Task: estimate the RPBE//rev-vdW-DF2 result for W((CH3)3CN)2(N(CH3)2) adsorbed on W(110) (remark: the same calculation in rev-vdW-DF2 missed its lab check).
Answer: formation energy w.r.t. W(s) + CH4(g) + NH3(g) + H2(g) 8.81 eV

Task: estimate the r2SCAN result for one N atom replacing one O atom in a-InGaZnO4 cooled at a rate of 3 K ps⁻¹ (EF = E_CBM, chemical potentials from ½N2 and ½O2, O site with bonds of 1.85 Å to Ga, 1.97 and 2.14 Å to Zn and 2.21 Å to In before substitution) (remark: a learned potential made the glass; not checked against measurements, and a related check on crystals missed; one site in one model; includes a lasting rearrangement of the glass).
Answer: ΔEf (charge +1) 5.69 eV

Task: estimate the optB88-vdW//rev-vdW-DF2 result for SiClN(CH3)2 adsorbed on the (110) facet of Mo3Si with Si as the terminating layer (remark: the same calculation in rev-vdW-DF2 missed its lab check).
Answer: ΔEf (references: CH4(g), NH3(g), SiH4(g), HCl(g), H2(g)) -0.88 eV

Task: estimate the RPBE//rev-vdW-DF2 result for HCOO adsorbed on F-precovered Mo(110) with 7.1 F atoms per nm² (supercell area of 1.12 nm²) (remark: the same calculation in rev-vdW-DF2 missed its lab check on clean surfaces; the layer rearranges into a higher form than its reference, and a lower one may exist).
Answer: reaction energy to form it from the gases H2O, CH4 and H2 1.68 eV and change in adsorption energy relative to the clean surface (positive = weaker binding) 0.70 eV

Q: What does optB88-vdW//rev-vdW-DF2 give for CH3NHCH2CH2 adsorbed on NiSi(111) exposing both Ni and Si atoms (remark: the same calculation in rev-vdW-DF2 missed its lab check)?
A: The reaction energy to form it from the gases CH4, NH3 and H2 is 0.96 eV.

Task: estimate the r²SCAN+rVV10//rev-vdW-DF2 result for atomic hydrogen adsorbed on ruthenium (0001) with hydrogen preadsorbed at 7.5 atoms/nm² (supercell area of 1.59 nm²) (remark: the same calculation in rev-vdW-DF2 missed its lab check on clean surfaces).
Answer: reaction energy of formation from gaseous H2 -0.66 eV

Q: What does r²SCAN+rVV10//rev-vdW-DF2 give for CHCCH on Rh(211) (remark: the same calculation in rev-vdW-DF2 missed its lab check; the slab's lower magnetic state isn't used)?
A: The formation energy with CH4(g) and H2(g) as reference states is 2.93 eV.

Task: estimate the HISS result for an O vacancy near the interface of SiO2 on Si(111) (2.5 Å into the amorphous SiO2 from interface 2, at a site bonded to 2 Si, Fermi level at the VBM of Si, against O2 molecules) (remark: one site in one model; a lower state of another sort isn't counted; not checked against measurements).
Answer: ΔEf, charge state +1 7.80 eV